Calculated properties

[PW6B95-D3(BJ)//ωB97X-D3(BJ)] reaction intermediate of ScBr3 + Ga(CH3)3 → Sc(CH3)Br2 + Ga(CH3)2Br (ligand exchange, gas phase), singlet, with both the old and the new bonds (remark: not checked against measurements): H(298 K) − ΣH(free reactants, 298 K) = -121.6 kJ/mol
[HSE] w-AlN, hydrogen interstitial defect paired with a substitutional calcium impurity at the aluminum site, net spin 1 μB at charge -1 and 0 μB at charge -2 (remark: one charge is never the lowest (negative U); the pair isn't bound at some charges): offset ΔQ of the potential energy curve minima for charge states -1 and -2 = 1.58 amu^½ Å, maximum displacement of any atom between the q = -1 and q = -2 geometries = 0.25 angstrom
[DD-r2SCAN] 4H-SiC [P63mc], fluorine interstitial defect paired with antisite silicon on the carbon sublattice, on the hexagonal site of C, net spin 1 μB at charge 0 and 0 μB at charge -1 (remark: one charge is never the lowest (negative U); from an extrapolated curve; such barriers missed their lab check, and real ones can be far lower): classical hole capture barrier at charge -1 from the configuration coordinate diagram = 0.40 eV
[HSE] monoclinic ZrO2 [P21/c], Cr on Zr's site, charge +1, spin 1/2, about C1 symmetry, nucleus: Zr with 7 O at 2.03 to 2.30 Å, 3.13 Å from the atom with the most spin (remark: hardly checked against measurements for such a metal; the isotropic part lacks core polarization): axial hyperfine parameter b of ⁹¹Zr (defined by A∥ = a + 2b) = -1.98 MHz
[r2SCAN-D4/SMD//B3LYP-D4] hydrolysis of the Si–O bond in the SiO2 cluster model SiF3-OSi(OH)3 by H2O in aqueous solution, 4 further explicit waters, in pure water, associative path (remark: this method missed its lab check; the change with temperature is unreliable): lg(k/s⁻¹) per bond from Eyring theory in pure H2O at 80 °C = 6.8, lg(k/s⁻¹) per bond from Eyring theory in pure H2O at 160 °C = 6.1
[r2SCAN+rVV10//rev-vdW-DF2] reaction Pt(CH3)2(cod)* → Pt(cyclo[CH2CH2CHCHCH2CHCHCH])(CH3)2* + H* on Pt(111), cod: 1,5-cyclooctadiene (remark: the same calculation in rev-vdW-DF2 missed its lab check; it probably has a faster way to split): reaction barrier measured from the adsorbed reactant = 0.50 eV, Ea,app (from the gas-phase reactant) = -2.17 eV
[DD-PBE0 on HSE06 geometries] hexagonal GaN, substitutional boron impurity at the gallium site paired with a substitutional arsenic impurity at the nitrogen site, charge +1, spin 1/2, about Cs symmetry, nucleus: B with 3 N at 1.57 Å and 1 As at 2.22 Å, part of the defect, 2.22 Å from the atom with the most spin: ¹¹B isotropic HFCC = -15.8 MHz, b(¹¹B) (A∥ = a + 2b) = 5.15 MHz, CQ(¹¹B) = 2.34 MHz, Voronoi spin population of the atom = 0.073 electrons
[rev-vdW-DF2] adsorbed AlI3 on the Al/Sc-terminated (111) surface of Al3Sc at a cyclopentadienyl precoverage of 3.0 nm⁻², 2.03 nm² cell (remark: an adsorbed state may be short-lived; may include a further rebuilding of the surface): total net Bader charge summed over the adsorbate atoms = -0.04 e, work function shift upon adsorption = 0.70 eV, highest harmonic wavenumber of the adsorbate = 381 1/cm
[r2SCAN ΔSCF] amorphous In-Ga-Zn-O (In:Ga:Zn = 4:1:1), O atom (neighbours In at 2.17 Å (which has 6 O), In at 2.19 Å (6 O), In at 2.35 Å (6 O), In at 2.40 Å (5 O); 3.86 Å from the defect) at an O vacancy (charge 0; the missing O was bonded to 4 In; nearest metals In at 1.8 Å, In at 2.0 Å, In at 2.4 Å, In at 2.7 Å and In at 3.6 Å) (remark: not checked against measurements; a learned potential made the glass; it may ionize in a larger cell): oxygen 1s core-level binding energy minus its mean value in the film without defects = -0.40 eV
[r2SCAN on HSE06 geometries] beta-Si3N4 [P63/m], substitutional titanium impurity at the silicon site paired with a substitutional boron impurity at the silicon site, charge 0, spin 1/2, about Cs symmetry, nucleus: Si with 4 N at 1.73 to 1.76 Å, 3.21 Å from the atom with the most spin, mean of 2 alike (remark: the isotropic part lacks core polarization): ²⁹Si a_iso = 5.63 MHz, anisotropic ²⁹Si hyperfine constant b (A∥ = a + 2b) = -0.55 MHz
[PBEsol on HSE06 geometries] β-Ga2O3 [C2/m], substitutional molybdenum impurity at the gallium site, charge +1, spin 1, on the Ga site with 6 O at a mean 2.00 Å, about C1 symmetry: integrated spin density summed over all Ga sites = 0.08 electrons, integrated spin density summed over all Mo sites = 1.53 electrons, integrated spin density summed over all O sites = 0.39 electrons
[rev-vdW-DF2] Fe_6/ML-WS2 (ML = monolayer), lowest form found, unreacted with the surface (remark: the same calculation in r2SCAN+rVV10 missed its lab check; rests on an intact structure that is metastable against reacting with the surface; a cluster changed between flat and heaped in this method; the flat form isn't level): splitting energy into 4-atom + 2-atom adsorbed clusters = 2.80 eV, splitting energy into 3-atom + 3-atom adsorbed clusters = 3.36 eV
[r²SCAN] zinc-blende GaP [F-43m], missing phosphorus atom paired with a substitutional nitrogen impurity at the phosphorus site, charge -1, C1 symmetry, local vibrational mode: the 3rd highest of 3: harmonic ¹⁴N → ¹⁵N isotope shift for the defect N atom = -12.4 1/cm
[r²SCAN] amorphous In-Ga-Zn-O (In:Ga:Zn = 1:3:6), Zn atom (bonded to 4 O; 3.60 Å from the defect) at an O vacancy holding two H (charge 0; as two H on metals; the missing O was bonded to 4 Zn; nearest metals Zn at 1.8 Å, Zn at 2.1 Å, Zn at 2.4 Å, Zn at 2.8 Å and Ga at 3.4 Å) (remark: not checked against measurements; a learned potential made the glass; with the core hole its sign may differ): initial-state ΔBE(Zn 1s) vs. the Zn mean in the defect-free film = -0.30 eV, defect-induced initial-state shift in the Zn 1s binding energy of the same atom = 0.00 eV
[HSE06 on r2SCAN+rVV10 geometries] tetragonal (P42/nmc) Hf0.5Zr0.5O2 with Pr on 18.8% of the cation sites and compensating vacancies on 4.69% of the O sites, stress-free, one quasi-random Hf13Zr13Pr6O61 cell (remark: the same calculation in r2SCAN+rVV10 missed its lab check; the polar phase is strongly distorted; the tetragonal cell is distorted, and is tetragonal only on average; nearer to cubic than to tetragonal): energy relative to the polar o-phase (Pca2_1) = -49.0 meV per formula unit
[optB86b-vdW on r2SCAN geometries] Mo2C [Pbcn], substitutional rhenium impurity at the molybdenum site, rich limits set by the pure elements or spontaneous vacancies, ignoring other compounds (remark: not checked against measurements): Re impurity formation energy in the Mo-rich limit, referenced to bulk Re = 0.55 eV, Re impurity formation energy in the C-rich limit, referenced to bulk Re = 0.27 eV